Computed values

[GFN1-xTB (tight binding)] Al2AsP (No. 115): E_mix (ref. AlAs and AlP, both F-43m) = -28.21 meV atom⁻¹
[PBE] Al4As3P (No. 215) (remark: doubtful: it includes the strain energy of another functional's geometry): E_mix (ref. AlAs and AlP, both F-43m) = 5.442 meV atom⁻¹